DFT results

[r²SCAN] Ge₂SiN₄ (space group Pm), neutral N vacancy (site 8 of 8), 42-atom cell, from the pure elements: formation energy E_f = 4.86 eV
[GGA-PBE] Co₃NiSi₈ (space group I4/mmm), neutral Co vacancy (site 2 of 2), 24-atom cell, from the pure elements (remark: doubtful: it includes the strain energy of another functional's geometry): formation energy E_f = 2.25 eV
[PW91] La₂Si₃O₉ (space group P6₃/m), neutral La vacancy, 28-atom cell, from the pure elements (remark: doubtful: it includes the strain energy of another functional's geometry): formation energy E_f = 14.95 eV
[PBE+D3] ordered CuGa₀.₅Al₀.₅O₂ (space group P-3m1), neutral Cu vacancy, under -1.2% of biaxial strain in the (0001) plane, 32-atom cell, from the pure elements (remark: doubtful: it includes the strain energy of another functional's geometry): formation energy E_f = 1.24 eV